Computed values

Within HSE06, the lithium-scandium pair (Li_Mg–Sc_Mg) in B1 MgO (charge +1, spin 1/2, about Cs symmetry, nucleus: Mg with 6 O at 2.01 to 2.21 Å, 2.21 Å from the atom with the most spin) (remark: HSE06, which gave the structure, may spread the hole too far; the isotropic part lacks core polarization) is found to have a magnesium-25 hyperfine interaction along the principal axis of weakest coupling of 5.14 MHz, a ²⁵Mg HFC principal component Aii (middle in magnitude) of 6.98 MHz and a ²⁵Mg HFC principal component Aii (largest in magnitude) of 6.98 MHz.